Simulation summary

When Co₂ZrTi₂ in I4/mmm, No. 139 is calculated with AM05 (remark: doubtful: it includes the strain energy of another functional's geometry), the formation enthalpy is 0.0 eV/atom. When Ir₂GaSb in P-6m2, No. 187 is calculated with DFT-PBE, the formation enthalpy is -0.2 eV/atom.